First-principles data

We ran PET-OMat-S (machine-learned potential) on In2Al2PSb3 [P-4m2] and found that its stiffness matrix element C44 is 32.67 GPa, its ν_H is 0.276, its empirically predicted hardness H_V is 3.806 GPa, its polycrystalline longitudinal sound velocity is 4.213 km s⁻¹, its transverse elastic wave velocity in the polycrystal is 2.342 km s⁻¹ and its Debye temperature Θ_D from the average sound velocity is 248.0 K. When Ba2Zr2O5 [P4/mmm] is calculated with LDA, the stiffness matrix element C44 is 65.73 GPa, the ν_H is 0.246, the polycrystalline longitudinal sound velocity is 6.057 km s⁻¹, the transverse elastic wave velocity in the polycrystal is 3.514 km s⁻¹ and the Debye temperature Θ_D from the average sound velocity is 465.3 K. We ran PET-OMAD-S (machine-learned potential) on Sc4GaC2Pb [P-6m2] and found that its stiffness matrix element C44 is 39.59 GPa, its ν_H is 0.243, its polycrystalline longitudinal sound velocity is 5.120 km s⁻¹, its transverse elastic wave velocity in the polycrystal is 2.985 km s⁻¹ and its Debye temperature Θ_D from the average sound velocity is 378.9 K. When Ba3Mg2Cu2Bi4 [P-3m1, No. 164] is calculated with SevenNet-l3i5+D3(BJ) (machine-learned potential), the stiffness matrix element C44 is 17.67 GPa, the ν_H is 0.332, the polycrystalline longitudinal sound velocity is 3.088 km s⁻¹, the transverse elastic wave velocity in the polycrystal is 1.548 km s⁻¹ and the Debye temperature Θ_D from the average sound velocity is 163.7 K. When CoZr4N5 [I4/m, No. 87] is calculated with PET-OMat-S (machine-learned potential) (remark: not the ground state), the stiffness matrix element C44 is 88.57 GPa, the ν_H is 0.300, the polycrystalline longitudinal sound velocity is 7.290 km s⁻¹, the transverse elastic wave velocity in the polycrystal is 3.900 km s⁻¹ and the Debye temperature Θ_D from the average sound velocity is 570.6 K. When Ta3IrNi3Si5 [R3m, No. 160] is calculated with MACE-MPA-0 (machine-learned potential), the stiffness matrix element C44 is 24.93 GPa, the ν_H is 0.416, the polycrystalline longitudinal sound velocity is 4.728 km s⁻¹, the transverse elastic wave velocity in the polycrystal is 1.796 km s⁻¹ and the Debye temperature Θ_D from the average sound velocity is 243.6 K. We ran PET-OMat-S (machine-learned potential) on La2Ir3RhGe4 [P-4m2, No. 115] and found that its stiffness matrix element C44 is 55.50 GPa, its ν_H is 0.349, its polycrystalline longitudinal sound velocity is 4.310 km s⁻¹, its transverse elastic wave velocity in the polycrystal is 2.075 km s⁻¹ and its Debye temperature Θ_D from the average sound velocity is 260.2 K. When La2RhCd4Ge2 [I4/mmm, No. 139] is calculated with MACE-MPA-0 (machine-learned potential), the stiffness matrix element C44 is 27.38 GPa, the ν_H is 0.276, the polycrystalline longitudinal sound velocity is 3.481 km s⁻¹, the transverse elastic wave velocity in the polycrystal is 1.935 km s⁻¹ and the Debye temperature Θ_D from the average sound velocity is 220.5 K. When CuIn2SbSe2 [I-4m2, No. 119] (at the lattice parameters of CuIn2AsSe2) is calculated with r²SCAN, the stiffness matrix element C44 is 26.37 GPa, the ν_H is 0.378, the polycrystalline longitudinal sound velocity is 4.097 km s⁻¹, the transverse elastic wave velocity in the polycrystal is 1.817 km s⁻¹ and the Debye temperature Θ_D from the average sound velocity is 206.3 K. We ran PET-OMat-S (machine-learned potential) on LaRu2Zn2C [P4/mmm, No. 123] and found that its stiffness matrix element C44 is 70.32 GPa, its ν_H is 0.254, its polycrystalline longitudinal sound velocity is 5.535 km s⁻¹, its transverse elastic wave velocity in the polycrystal is 3.180 km s⁻¹ and its Debye temperature Θ_D from the average sound velocity is 416.6 K. When MgHg2Be2Te5 [I-4m2] is calculated with PET-OMat-S (machine-learned potential), the stiffness matrix element C44 is 22.22 GPa, the ν_H is 0.312, the polycrystalline longitudinal sound velocity is 3.304 km s⁻¹, the transverse elastic wave velocity in the polycrystal is 1.728 km s⁻¹ and the Debye temperature Θ_D from the average sound velocity is 184.8 K. We ran PET-OMat-S (machine-learned potential) on CoNi2InSb [P3m1, No. 156] and found that its stiffness matrix element C44 is 52.11 GPa, its ν_H is 0.327, its polycrystalline longitudinal sound velocity is 4.675 km s⁻¹, its transverse elastic wave velocity in the polycrystal is 2.370 km s⁻¹ and its Debye temperature Θ_D from the average sound velocity is 315.8 K. When Ag3Cd [Pm-3m, No. 221] is calculated with r²SCAN, the stiffness matrix element C44 is 43.75 GPa, the ν_H is 0.367, the polycrystalline longitudinal sound velocity is 3.638 km s⁻¹, the transverse elastic wave velocity in the polycrystal is 1.668 km s⁻¹ and the Debye temperature Θ_D from the average sound velocity is 213.5 K. We ran PET-OMat-S (machine-learned potential) on Ti2IrRhCo2Al2 [P-4m2, No. 115] and found that its stiffness matrix element C44 is 105.4 GPa, its ν_H is 0.326, its polycrystalline longitudinal sound velocity is 5.755 km s⁻¹, its transverse elastic wave velocity in the polycrystal is 2.928 km s⁻¹ and its Debye temperature Θ_D from the average sound velocity is 409.8 K. We ran MACE-MPA-0 (machine-learned potential) on FeCo3Au3 [R3m, No. 160] and found that its stiffness matrix element C44 is 56.03 GPa, its ν_H is 0.352, its polycrystalline longitudinal sound velocity is 4.046 km s⁻¹, its transverse elastic wave velocity in the polycrystal is 1.932 km s⁻¹ and its Debye temperature Θ_D from the average sound velocity is 264.6 K. When MgHgPb2P4 [I-4] is calculated with PBEsol+D3, the stiffness matrix element C44 is 32.72 GPa, the ν_H is 0.333, the polycrystalline longitudinal sound velocity is 3.929 km s⁻¹, the transverse elastic wave velocity in the polycrystal is 1.965 km s⁻¹ and the Debye temperature Θ_D from the average sound velocity is 222.1 K.